Compound & Symmetry & Method & Spin polarisation at Fermi level [%] \\
\hline
monoclinic Tl$_{2}$AgU$_{2}$S$_{6}$ & C2/m & r²SCAN+rVV10 & 100 \\
monoclinic Tl$_{2}$MnI$_{2}$Br$_{4}$ & C2/m & r²SCAN+U+rVV10 & -32 \\
monoclinic ordered La$_{2}$Sn$_{0.5}$Si$_{0.5}$ & P2$_{1}$/m & DFT (r2SCAN) & -24 \\
monoclinic Ba$_{6}$Pd$_{2}$N & P2$_{1}$/c & DFT (r2SCAN) & -13 \\
TaNi14Si & P4/mmm & DFT (r2SCAN) & -58 \\
hexagonal SrLa$_{2}$Rh & P6$_{3}$/mmc & DFT (r2SCAN) & 16 \\